First-principles data

According to GGA-PBEsol, Zn4Pd6TiHf in I4/mmm (remark: doubtful: the cell and its end members may not have kept one structure) has a mixing energy relative to TiPd3Zn2 and HfPd3Zn2 in the P4/mmm structure of -2.228 meV/atom.